First-principles data

Within r²SCAN, a nearest-neighbor Li$_{Mg}$–Ti$_{Mg}$ pair in rock-salt magnesium oxide (defect charge of +1) (remark: such values missed their lab check, which had only other elements) is found to have an initial-state Mg 2p core-level binding-energy shift relative to the perfect crystal, averaged over 3 atoms 3.8 Å from the defect center of 0.15 eV, an initial-state Mg 2p core-level binding-energy shift relative to the perfect crystal, averaged over 2 atoms 4.0 Å from the defect center of 0.51 eV and a Mg 2p binding energy shift relative to defect-free bulk in the initial-state approximation (single atom 4.3 Å from the defect centre) of 0.14 eV.